Calculated properties

| Crystal | Space group | Functional | dω/dP of the highest-frequency phonon [cm-1/GPa] | γi of the highest-frequency mode | Minimum phonon Gruneisen parameter with a low-frequency cutoff of 50 cm-1 | Bulk modulus [GPa] |
|---|---|---|---|---|---|---|
| Ca5Zn3 | I4/mcm | r2SCAN meta-GGA | 9.4 | 1.50 | 0.7 | 29 |